Simulation summary

Calculations on a surface Ni atom (bonded to 6 Al and 4 Ni, and to Si of the adsorbate; 0.2 Å below the adsorbate-free surface's top heavy atom) beside intact adsorbed SiF4 on bare NiAl (110) substrate (adsorbate coverage of 1.08 per nm²) with r2SCAN+rVV10 (remark: partly dissociated, with a bond stretched by over 18%) yield a shortest bond length Ni-Al of 2.38 Å, a longest bond length Ni-Al of 2.53 Å, a shortest bond length Ni-Ni of 2.73 Å, a longest bond length Ni-Ni of 2.92 Å and a bond length Ni-Si (to the adsorbate) of 2.20 Å.